First-principles data

compound, case, theory, remark, average ICOHP of the F-Zr bonds for added F coordinated to 1 Zr [eV], ICOBI-derived mean bond order of F–Zr bonds formed by added F having 1 Zr in the first coordination shell
"fluorinated monoclinic ZrO2(001), with 7.5 bridging F per nm², after replacing 0.9 O per nm² by 2 F each", A = 1.07 nm² per surface cell, r2SCAN+rVV10, "a rebuilt layer, which a real surface needn't reach; from a provisional projection", -6.79, 0.87